Simulation summary

formula; system; theory; remark; mean cation Bader charge in cation layer 1 (counted from the surface, mean of both faces) [e]; mean cation Bader charge in cation layer 2 (counted from the surface, mean of both faces) [e]
free-standing TiO2(110) thin film (rutile, P42/mnm, 4 cation layers); 2×1 supercell, 2 NH3 adsorbed on each surface per 38 Å² cell; r2SCAN+rVV10; not checked against measurements; 2.33; 2.35